Simulation summary

Hf4Co7Ge6 in Im-3m, neutral Hf-on-Co antisite (6-fold site), 34-atom cell, from the pure elements; LAK (remark: doubtful: it includes the strain energy of another functional's geometry); energy of formation 2.00 eV